W replacing Ni at the coincidence interface of NiAl(110) with O-terminated α-quartz SiO2(0001), substituting for Ni 1.3 Å from the interface plane, one solute atom per 1.74 nm², matched at 15:8 surface cells, rotated by 30°, SiO2 strained by 2.9% and 0.8%
functional: r2SCAN
remark: not checked against measurements; an idealized interface, with no sites tried inside the SiO2; the partner has distorted
energy of the segregated solute minus that of the solute on a substitutional site in bulk NiAl: -1.01 eV

Mn on a Ni site at the Σ7 (321)[-111] symmetric tilt grain boundary of CsCl-structured NiAl, substituting on the most compressed Ni site, one solute atom per 0.92 nm²
functional: r2SCAN
remark: not checked against measurements
energy of the segregated solute minus that of the solute on a substitutional site in bulk NiAl: 0.24 eV

S substituting for Ni at the coincidence interface of NiAl(110) with N-terminated wurtzite AlN(000-1), substituting on the most open Ni site, one solute atom per 0.93 nm², matched at 8:11 surface cells, rotated by 12.4°, AlN strained by 3.7% and -2.7%
functional: r2SCAN
remark: not checked against measurements; an idealized interface, with no sites tried inside the AlN
energy of the segregated solute minus that of the solute on a substitutional site in bulk NiAl: -1.78 eV